CeYCo4Si4 (space group #12), +1% biaxial strain in the (001) plane by DFT (LDA) (remark: doubtful) -> electronic DOS in a window of about ±0.2 eV centered on the Fermi energy 0.866 states/eV per atom
WCrSb2Cl2 (space group P-6m2) by LDA (VWN) -> electronic DOS in a window of about ±0.2 eV centered on the Fermi energy 0.884 states/eV per atom, degree of spin polarisation around EF 50.82 %, maximum spin magnetic moment on a single atom 3.515 μB
Fe4N (space group #221), on the lattice of V4N by revTPSS -> electronic DOS in a window of about ±0.2 eV centered on the Fermi energy 0.822 states/eV per atom, degree of spin polarisation around EF -68.62 %, maximum spin magnetic moment on a single atom 2.994 μB [experiment: unstrained Fe4N (Pm-3m): ordered moment = 2 μB (for Fe, face-centre site next to N, approximate)]
RuCu2 (space group #139), on the lattice of CoCu2 by DFT (LDA) -> electronic DOS in a window of about ±0.2 eV centered on the Fermi energy 0.731 states/eV per atom, average Fermi velocity 4.659 10⁵ m/s
NbO2 (space group #225) by vdW-DF2 -> electronic DOS in a window of about ±0.2 eV centered on the Fermi energy 1.353 states/eV per atom, average Fermi velocity 1.595 10⁵ m/s, relative total energy (C2/m phase taken as zero) 228.9 meV per atom
RuO2 (space group P42/mnm), +1% biaxial strain in the (001) plane by DFT (LDA) -> electronic DOS in a window of about ±0.2 eV centered on the Fermi energy 0.579 states/eV per atom, energy relative to the unstrained structure 2.928 meV per atom, mean in-plane stress (negative in compression) 4.406 GPa
beta-tin Ge (space group #141) by DFT (r2SCAN) -> electronic DOS in a window of about ±0.2 eV centered on the Fermi energy 0.383 states/eV per atom, average Fermi velocity 13.89 10⁵ m/s
Ba2NbTiO6 (space group #123), +2% biaxial strain in the (110) plane, other dimensions held by DFT (LDA) -> electronic DOS in a window of about ±0.2 eV centered on the Fermi energy 0.200 states/eV per atom, energy relative to the unstrained structure 14.09 meV per atom, mean in-plane stress (negative in compression) 8.336 GPa
CoNiTe2 (space group #164), +2% uniaxial strain along [0001] by DFT (LDA) -> electronic DOS in a window of about ±0.2 eV centered on the Fermi energy 0.817 states/eV per atom, average Fermi velocity 3.255 10⁵ m/s
damiaoite (PtIn2) by DFT (r2SCAN) -> electronic DOS in a window of about ±0.2 eV centered on the Fermi energy 0.366 states/eV per atom, average Fermi velocity 11.84 10⁵ m/s, Hill-averaged shear modulus GH 31.09 GPa, isotropic Young's modulus in the Voigt–Reuss–Hill (VRH) scheme 85.07 GPa, elastic stiffness constant C11 145.5 GPa, elastic stiffness constant C12 88.43 GPa
Ta4Si3Ge (space group Pmmm) by TPSS -> electronic DOS in a window of about ±0.2 eV centered on the Fermi energy 0.425 states/eV per atom
SnGeS2Te2 (space group #6), at 4.5 GPa by PBE+D3 -> electronic DOS in a window of about ±0.2 eV centered on the Fermi energy 0.412 states/eV per atom
InGaNAs (space group #160), -1% biaxial strain in the (0001) plane by DFT-PBE -> electronic DOS in a window of about ±0.2 eV centered on the Fermi energy 0.114 states/eV per atom, energy relative to the unstrained structure 2.250 meV per atom, mean in-plane stress (negative in compression) -1.775 GPa
WHfSe2Te2 (space group #187) by rev-vdW-DF2 (remark: doubtful) -> electronic DOS in a window of about ±0.2 eV centered on the Fermi energy 0.651 states/eV per atom
Re2AgGa (space group P4/mmm), at 4 GPa by BLYP -> electronic DOS in a window of about ±0.2 eV centered on the Fermi energy 0.865 states/eV per atom, average Fermi velocity 4.427 10⁵ m/s
TaRuCo2 (space group #123), +1.8% shear strain between [110] and [001] by DFT (r2SCAN) -> electronic DOS in a window of about ±0.2 eV centered on the Fermi energy 0.902 states/eV per atom, average Fermi velocity 3.434 10⁵ m/s, energy relative to the unstrained structure 2.384 meV per atom, shear stress 3.331 GPa
Ta2Nb2Si3Ge (space group Pm) by DFT-PBEsol -> electronic DOS in a window of about ±0.2 eV centered on the Fermi energy 0.401 states/eV per atom
YTiSO6 (space group P312) by DFT-PBE -> electronic DOS in a window of about ±0.2 eV centered on the Fermi energy 0.496 states/eV per atom
NbWTe4 (space group #187), -1% biaxial strain in the (0001) plane by DFT-PBEsol -> electronic DOS in a window of about ±0.2 eV centered on the Fermi energy 0.629 states/eV per atom
cubic Laves phase LaAl2 by DFT-PBEsol -> electronic DOS in a window of about ±0.2 eV centered on the Fermi energy 0.642 states/eV per atom
L11 NiCu (space group #166) by DFT-PBEsol (remark: doubtful) -> electronic DOS in a window of about ±0.2 eV centered on the Fermi energy 0.848 states/eV per atom, degree of spin polarisation around EF -25.14 %, maximum spin magnetic moment on a single atom 0.206 μB
AgSe3 (space group Im-3m) by SCAN (remark: doubtful) -> electronic DOS in a window of about ±0.2 eV centered on the Fermi energy 0.426 states/eV per atom, average Fermi velocity 7.536 10⁵ m/s
LaAgSb2 (space group #129), +2.4% biaxial strain in the (100) plane, other dimensions held by DFT (LDA) (remark: doubtful) -> electronic DOS in a window of about ±0.2 eV centered on the Fermi energy 0.249 states/eV per atom
In4C3 (space group #166) by DFT-PBEsol -> electronic DOS in a window of about ±0.2 eV centered on the Fermi energy 0.051 states/eV per atom